Calculated properties

r²SCAN+rVV10 predicts that TlAgMgSe2 (Cmme, orthorhombic) has an E_form of -0.7 eV atom⁻¹.

HSE06 gives RbTl2GeS3 (C2/m) a computed E_gap of 2.2 eV.